{"compound": "AlB3N4", "system": "ultrathin sheet", "method": "DFT-r2SCAN", "VBM depth below vacuum [eV]": 5.81}
{"compound": "CaCl2-type CaBr2", "space_group": "Pnnm", "system": "(001) surface, 6.5 Å film", "method": "DFT-PBEsol", "VBM depth below vacuum [eV]": 6.22}
{"compound": "wurtzite magnesium oxide", "space_group": "P63mc", "system": "(11-20)-oriented surface, 16.5 Å film", "method": "DFT-r2SCAN", "VBM depth below vacuum [eV]": 5.87, "experiment": "MgO (Fm-3m): ionisation energy 6.7 eV (MIES)"}
{"compound": "Cd5S4Se", "space_group": "Imm2", "system": "(100) surface, 8.3 Å film", "method": "DFT-r2SCAN", "VBM depth below vacuum [eV]": 6.21}
{"compound": "GeTe", "system": "sheet", "method": "DFT-PBE", "VBM depth below vacuum [eV]": 4.29}
{"compound": "KNaTe", "space_group": "Pnma", "system": "(001) surface, 18.7 Å film", "method": "DFT-PBE", "VBM depth below vacuum [eV]": 3.56}
{"compound": "Zn2STe", "space_group": "P3m1", "system": "(11-20) surface, 8.1 Å film", "method": "vdW-DF2", "VBM depth below vacuum [eV]": 5.59}
{"compound": "AlGa2In2P5", "space_group": "Imm2", "system": "(010)-oriented surface, 6.0 Å film", "method": "TPSS", "VBM depth below vacuum [eV]": 5.17}
{"compound": "GaIn3N4", "space_group": "R3m", "system": "(11-20)-oriented surface, 8.6 Å film", "method": "DFT-r2SCAN", "VBM depth below vacuum [eV]": 5.35}
{"compound": "Zn2Mg3O5", "space_group": "Immm", "system": "(010)-oriented surface, 6.4 Å film", "method": "DFT (LDA)", "VBM depth below vacuum [eV]": 5.30}
{"compound": "beta-Si3N4", "space_group": "P63/m", "system": "(0001) surface, 5.9 Å film", "method": "DFT (LDA)", "VBM depth below vacuum [eV]": 6.43}
{"compound": "boron arsenide", "space_group": "P63/mmc", "system": "ultrathin sheet, 2 layers", "method": "rVV10", "VBM depth below vacuum [eV]": 5.05}
{"compound": "PbCa2F6", "space_group": "P-3m1", "system": "(10-10) surface, 13.7 Å film", "method": "PBE0@PBE", "VBM depth below vacuum [eV]": 7.98}
{"compound": "t-hafnium oxide", "system": "(100)-oriented surface, 3.6 Å film", "method": "DFT-r2SCAN", "VBM depth below vacuum [eV]": 6.47}
{"compound": "BSbO4", "space_group": "I-4", "system": "(100)-oriented surface, 7.2 Å film", "method": "DFT-r2SCAN", "VBM depth below vacuum [eV]": 6.85}
{"compound": "CuPt-ordered GaAlAs2", "system": "(11-20)-oriented surface, 8.0 Å film", "method": "HSE06@PBE", "VBM depth below vacuum [eV]": 5.52}